crystal; symmetry; method; largest lasting magnetic moment of any d shell in the paramagnetic regime [μB]; largest instantaneous d-shell magnetic moment [μB]; quasiparticle mass enhancement
In₂Cu₄TiSc; No. 123; PBEsol+DMFT; 0.652; 1.754; 1.402